Calculations on Ti at the Hf position in ordered Hf0.5Zr0.5O2 (Pc) (polar orthorhombic phase, Hf and Zr in alternate (001) planes, charge +2, spin 1, about C1 symmetry, nucleus: Ti with 7 O at 1.90 to 2.21 Å, part of the defect, 2.21 Å from the atom with the most spin) with DD-PBE0 on HSE06 geometries (remark: transition-metal guests' couplings missed their lab check; a lower, rearranged state exists; much of the isotropic part may be the PAW potential's error; the orbital term is left out, and may be large) yield a ⁴⁷Ti isotropic hyperfine coupling constant of 3.33 MHz.

With HSE06, we obtain for an interstitial Zn atom in 2H-aluminum nitride (at the lowest point of the migration energy curve) (remark: a rival form or path lies close; not checked against measurements) a defect relaxation volume for q = 0 of 17.6 Å^3.